Computed values

MgGa4Al3 (Pmma)
functional: r2SCAN meta-GGA
average net Bader charge per Mg atom: 1.56 e
average net Bader charge per Ga atom: -0.72 e
average net Bader charge per Al atom: 0.44 e

InSb2O4Cl (P4/mmm)
functional: r2SCAN meta-GGA
average net Bader charge per In atom: 2.03 e
average net Bader charge per Sb atom: 1.95 e
average net Bader charge per O atom: -1.30 e
average net Bader charge per Cl atom: -0.74 e

C14H12BrNO (P-1)
functional: r2SCAN+rVV10
average net Bader charge per C atom: 0.11 e
average net Bader charge per H atom: 0.10 e
average net Bader charge per O atom: -1.20 e
average net Bader charge per N atom: -1.30 e
average net Bader charge per Br atom: -0.12 e

La5GaBi2 (Pbam)
functional: r2SCAN+rVV10
average net Bader charge per La atom: 1.08 e
average net Bader charge per Ga atom: -1.89 e
average net Bader charge per Bi atom: -1.76 e

Li5SbSe4 (Immm)
functional: r2SCAN meta-GGA
average net Bader charge per Li atom: 0.89 e
average net Bader charge per Sb atom: 1.04 e
average net Bader charge per Se atom: -1.37 e

Mg6MnPt5 (Immm)
functional: r2SCAN meta-GGA
average net Bader charge per Mg atom: 1.60 e
average net Bader charge per Mn atom: 0.20 e
average net Bader charge per Pt atom: -1.96 e

FeNiPt2 (P4/mmm)
functional: r2SCAN meta-GGA
average net Bader charge per Fe atom: 0.93 e
average net Bader charge per Ni atom: 0.31 e
average net Bader charge per Pt atom: -0.62 e

2H-La2Ni7
functional: r2SCAN meta-GGA
average net Bader charge per La atom: 1.29 e
average net Bader charge per Ni atom: -0.37 e

B2 MgAg (Pm-3m)
functional: r2SCAN meta-GGA
average net Bader charge per Mg atom: 1.55 e
average net Bader charge per Ag atom: -1.55 e

HfRhPtAl (I-4m2)
functional: r2SCAN meta-GGA
average net Bader charge per Hf atom: 1.75 e
average net Bader charge per Rh atom: -1.30 e
average net Bader charge per Pt atom: -1.99 e
average net Bader charge per Al atom: 1.54 e

Mg2AuGa2 (C2/m)
functional: r2SCAN meta-GGA
average net Bader charge per Mg atom: 1.57 e
average net Bader charge per Au atom: -1.88 e
average net Bader charge per Ga atom: -0.63 e

Ba2SrSbO6 (Fm-3m)
functional: r2SCAN meta-GGA
average net Bader charge per Ba atom: 1.61 e
average net Bader charge per Sr atom: 1.58 e
average net Bader charge per Sb atom: 3.06 e
average net Bader charge per O atom: -1.31 e

CaMg4Ag5 (P4/mmm)
functional: r2SCAN meta-GGA
average net Bader charge per Ca atom: 1.32 e
average net Bader charge per Mg atom: 1.54 e
average net Bader charge per Ag atom: -1.50 e

Ba2VO4Cl (Pbcm)
functional: r2SCAN meta-GGA
average net Bader charge per Ba atom: 1.64 e
average net Bader charge per V atom: 2.22 e
average net Bader charge per O atom: -1.17 e
average net Bader charge per Cl atom: -0.82 e

CuI (P3m1)
functional: r2SCAN+rVV10
average net Bader charge per Cu atom: 0.35 e
average net Bader charge per I atom: -0.35 e

Zr3NbFe8 (R3m)
functional: r2SCAN meta-GGA
average net Bader charge per Zr atom: 1.37 e
average net Bader charge per Nb atom: 0.71 e
average net Bader charge per Fe atom: -0.60 e